Calculations on the (11-20) surface plane of trigonal MgZnTe2 (magnesium zinc telluride) (P3m1, #156) (d_slab = 4.4 Å) with HSE06@PBE yield an E_vac − E_CBM of 2.72 eV.